Ni2AlSb (Pmm2), (110) surface plane, 9.6 Å slab
functional: GGA-PBE
mean nearest-neighbor separation: 2.437 angstrom
film thickness (nucleus to nucleus): 7.826 angstrom
minimum interatomic distance: 2.354 angstrom

Si6CGe5 (Pmm2), Si-site Sb (Sb_Si) (site 2 of 4), site fraction 1/12
functional: HSEsol
remark: doubtful
net magnetic moment of the simulation cell (spin only): 0.000 μ_B
largest on-site spin moment: 0.000 μ_B

NaSn5 (P-421m), Sn-site Sb (Sb_Sn) (9-fold site), site fraction 1/20
functional: r²SCAN
remark: doubtful
substitution energy E_sub: -0.07 eV

In2Al5GaAs8 (Imm2)
functional: r²SCAN
crystallographic density D_x: 4.440 g cm⁻³
mean nearest-neighbor separation: 2.475 angstrom
a-axis length: 8.173 angstrom
b lattice parameter: 8.183 angstrom
unit-cell edge length c: 11.56 angstrom
mean bond length at the Ga site for 4-fold coordination: 2.493 angstrom